Calculated properties

- monoclinic Mn2OS [P2_1/m]: SevenNet-l3i5 (machine-learned potential) (remark: doubtful: it relaxed to a cell whose proportions differ from the given one's by over 8%) polycrystalline shear modulus in the Voigt-Reuss-Hill approximation 27.21 GPa, Hill-averaged Young's modulus 70.61 GPa